the reaction CHCCCHCHC* → CCHCHC* + CHC* on Rh(211) precovered with 5.6 O per nm² (1.07 nm² cell) was studied in optB88-vdW//rev-vdW-DF2 (remark: not checked against measurements; the layer rearranges into a higher form than its reference, and a lower one may exist; the search may have missed a lower arrangement of the layer), where its ΔE_rxn (species adsorbed separately) equals -0.43 eV.
Within optB88-vdW//rev-vdW-DF2, the reaction Ir(MeCp)(chd)* → Ir(chd)* + (MeCp)* on Ir(100) (chd: 1,3-cyclohexadiene) (remark: this method puts whole depositions too far uphill; an adsorbate's ring lies on the surface, and has nearly left its metal) is found to have a ΔE_rxn (species adsorbed separately) of -1.16 eV.
Within rev-vdW-DF2, the CH3* → CH2* + H* step on a η2-CuAl(001) slab with Al/Cu termination, Miller indices referred to axes b < c < a (remark: not checked against measurements) is found to have a ΔE_rxn (species adsorbed separately) of 0.47 eV.
Within RPBE//rev-vdW-DF2, the reaction Al(N(CH3)2)F* → AlF* + N(CH3)2* on Al-terminated D023-ZrAl3(110) (remark: this method puts whole depositions too far uphill) is found to have a ΔE_rxn (species adsorbed separately) of 0.08 eV.
O2* → 2 O* on O-precovered Ru(10-15) (8.9 O/nm²) (surface cell area 1.35 nm²) was studied in RPBE//rev-vdW-DF2 (remark: not checked against measurements; the layer rearranges into a higher form than its reference, and a lower one may exist; the search may have missed a lower arrangement of the layer), where its ΔE_rxn (species adsorbed separately) equals -2.04 eV.
The etch step (*O)3Si(CH3) + HF(g) + H2O(g) → (*O)3SiF + CH4(g) + H2O(g) (HF replacing CH3, with H2O as the proton's relay) on α-cristobalite SiO2(101) slab terminated by 4.9 single Si–OH groups per nm² of surface (1.63 nm² surface cell) was studied in HSE06-D3(BJ)//r2SCAN+rVV10 with a CCSD(T) cluster correction (remark: not checked against measurements; other bonds change too), where its ΔE (separated reactants → separated products) equals -1.39 eV, its energy of the adsorbed products relative to the separated reactants equals -1.83 eV and its energy cost of releasing both volatile products from the surface into the gas phase equals 0.44 eV.
the reaction CH3C(CH2)CH2* → tmm* + H* on Al/Ru-terminated RuAl(110) (tmm: trimethylenemethane) was studied in rev-vdW-DF2 (remark: not checked against measurements), where its ΔE_rxn (species adsorbed separately) equals -0.12 eV.
adsorbed Ni(CH3)Cl + adsorbed H → adsorbed NiCl + adsorbed CH4 on Al-terminated Ni2Al3(10-11) was studied in RPBE//rev-vdW-DF2 (remark: this method puts whole depositions too far uphill), where its ΔE_rxn (species adsorbed separately) equals -0.12 eV.
the reaction Al(Cp)* → Al* + (Cp)* on Al/Cu-terminated θ-CuAl2(101) was studied in r2SCAN+rVV10//rev-vdW-DF2 (remark: this method puts whole depositions too far uphill), where its ΔE_rxn (species adsorbed separately) equals -0.03 eV.
The reaction H* + H* → H2(g) (recombinative desorption) at two bonded surface atoms (Ga-H and N-H) on otherwise clean GaN(10-10), strained by −1.5% in its plane (1.28 nm² cell) was studied in ωB97M-V//r2SCAN+rVV10 (remark: not checked against measurements), where its E_rxn to fully separated products equals 2.07 eV, its energy of reaction to the adsorbed products (desorption not included) equals 1.88 eV and its E_des (product) equals 0.19 eV.
The reaction B-C + HBr → B-Br + H-C of one molecule with one B-C bond in amorphous SiBCN with 8 at.% H (Si28B24N54C8H10 model) (one 1.63 Å B-C bond singled out for a low TS, attacked B center bearing 2 N and 1 C, outgoing C attached to 3 B and 1 Si with its other bonds 99°, 117° and 120° from the one that breaks) was studied in rev-vdW-DF2 on r2SCAN+rVV10 geometries (remark: the same calculation in r2SCAN+rVV10 missed its lab check on reaction energies; the glass is a bond-switching model; this glass's gap and easiest reactions may be those of defects; the molecule splits at another bond first), where its reaction energy ΔE referenced to the isolated molecule and the bare glass, negative if favorable equals 1.03 eV.
the reaction CNH* → CN* + H* on Si/Ti-terminated Ti5Si3(0001) was studied in rev-vdW-DF2 (remark: not checked against measurements; the program warned about an electronic state; an adsorbed atom has sunk below the surface), where its ΔE_rxn (species adsorbed separately) equals -0.94 eV.